Calculated properties

Task: estimate the PBEsol result for SrLa2Zn3Ag3 in P-62m, No. 189.
Answer: volume 23 Å³ per atom

Q: What does r2SCAN+D4 give for K2HgSe2 in C2/m, No. 12?
A: The volume is 36 Å³ per atom.

Q: What does MACE-MPA-0 (machine-learned potential) give for Fe3Co3Pd2 in P4mm, No. 99?
A: The volume is 13 Å³ per atom.

Task: estimate the r2SCAN result for Hf3NbRh12 in Im-3m, No. 229 (pressure: 8 GPa).
Answer: volume 14 Å³ per atom